DFT results

1. a-InGaZnO (In:Ga:Zn = 1:3:6), Zn atom (bonded to 4 O at 1.92 to 2.27 Å), quenched, defect-free, sample ID 1: r²SCAN (remark: such values missed their lab check; a learned potential made the glass) quadrupole coupling C_Q of ⁶⁷Zn 33.8 MHz, field-gradient asymmetry η 0.32
2. amorphous In-Ga-Zn oxide (In:Ga:Zn = 5:1:6), Zn atom (bonded to 4 O at 1.91 to 1.99 Å) (the higher in coupling of 2 such), defect-free, quenched sample 2: LAK on r2SCAN geometries (remark: such values missed their lab check; a learned potential made the glass) quadrupole coupling C_Q of ⁶⁷Zn -12.3 MHz
3. low-density amorphous structure of InGaZnO4 at 4.75 grams per cubic centimetre, Zn atom (bonded to 3 O; to 4 O without the defect; 1.77 Å from the defect) at an O vacancy holding one H (charge -1; as H on metal; the missing O was bonded to 1 In, 1 Ga and 1 Zn; nearest metals In at 1.7 Å, Zn at 1.8 Å, Ga at 2.3 Å, In at 3.7 Å and In at 4.2 Å): r²SCAN (remark: such values missed their lab check; a learned potential made the glass; metals trap two of the electrons, and in HSE06 such forms are almost never as stable as charge +1) quadrupole coupling C_Q of ⁶⁷Zn -11.7 MHz, field-gradient asymmetry η 0.89
4. a-InGaZnO (In:Ga:Zn = 2:1:1), Zn atom (bonded to 4 O at 1.87 to 2.30 Å), quenched, defect-free, sample ID 6: HSE06 on r2SCAN geometries (remark: such values missed their lab check; a learned potential made the glass; the sign means little, as η is near 1) quadrupole coupling C_Q of ⁶⁷Zn -39.3 MHz